Computed values

Within r²SCAN, Mg2La2Ag2Si3Ge (space group C2) is found to have a lowest optical phonon at the zone centre (negative if imaginary) of 77.28 cm⁻¹. NaLiAg2HfS4 (space group P-42m, No. 111) was studied in r²SCAN, where its static dielectric constant equals 6.4.